formula  space group  system  method  theoretical E_gap [eV]
Br2 Cl1 H1 Tl4  P2/m, No. 10  -  HSE06 hybrid DFT  1.87
C4H9NO3  P212121  -  r2SCAN+D3(BJ)  5.66
Ca1 Cu2 Ga1  R-3m, No. 166  lattice fixed to that of CaCu2Al  HSE06 hybrid DFT  0.00
In7GaAs4Bi4  Pm  on the lattice of In7GaAs4Sb4  SG4  0.00